First-principles data

formula	symmetry	functional	remark	energy of mixing from RbKAgP and RbKAgAs in the P21/m structure [meV/atom]
Rb₄K₄Ag₄AsP₃	Cm	CAM-B3LYP	doubtful: it includes the strain energy of another functional's geometry	0.529